First-principles data

Y on Ti's site in amorphous Ti35Al15N50, mean over sites / PBEsol on r²SCAN geometries (remark: not checked against measurements; a learned potential made the glass; only 1 site gave a value; sites were chosen for an easy hop of the host's atom) / binding energy of the solute–V_Ti pair at neighbouring sites (positive = bound): 1.07 eV